unsupported (011) nanosheet comprising 16 cationic layers of orthorhombic Pca21-HfO<sub>2</sub>, polar along c, both faces bare and identified by their as-cleaved polarity by r2SCAN+rVV10 (remark: not checked against measurements; the film left that phase as it relaxed, and what it became depends on the search; the phase may yet survive in DFT; a lower form may have been missed) -> cation-plane spacing d(13–14), numbered inwards from the face at the positive end of the polarisation 1.281 angstrom, cation-plane spacing d(14–15), numbered inwards from the face at the positive end of the polarisation 2.491 angstrom, cation-plane spacing d(15–16), numbered inwards from the face at the positive end of the polarisation 1.131 angstrom
a free-standing (011) film of 16 cation layers cut from monoclinic (P21/c) Hf0.5Zr0.5O2, Hf and Zr in alternate planes, bare by r2SCAN+rVV10 (remark: not checked against measurements) -> separation of cation layers 13 and 14 (layer 1 at the face with the higher vacuum level) 1.494 angstrom, separation of cation layers 14 and 15 (layer 1 at the face with the higher vacuum level) 2.261 angstrom, separation of cation layers 15 and 16 (layer 1 at the face with the higher vacuum level) 1.283 angstrom
cubic MgO (210) slab model (rock salt, Fm-3m, 26 cation layers, no substrate), clean slab by r2SCAN+rVV10 (remark: not checked against measurements) -> interlayer spacing between cation layers 13 and 14 (numbered from the surface, averaged over both faces) 0.936 angstrom